Simulation summary

transition-state theory on r2SCAN+rVV10 (no better than guessing on published processes) predicts that the initial uptake of (cyclopentadienyl)tris(dimethylamido)hafnium after the inhibitor bis(dimethylamino)dimethylsilane (100 Pa; a layer with a one-molecule gap in each cell wherever it stays) on bare W(110) versus amorphous SiO2 with 4.1 OH per nm² (precursor at 10 Pa) (remark: this method missed its lab check on sticking probabilities; first steps on ideal surfaces, not a film's selectivity; one patch of a glass that a learned potential made; the slab has a lower form; this approach missed its lab check on selectivity; uptake on SiO2 may be too high; uptake on W(110) may be too high) has a log10 of the uptake selectivity for W(110) over SiO2 (ratio of rates) at 150 °C of 0.1, a log10 of the uptake selectivity for W(110) over SiO2 (ratio of rates) at 250 °C of 0.8 and a log10 of the uptake selectivity for W(110) over SiO2 (ratio of rates) at 350 °C of 1.7.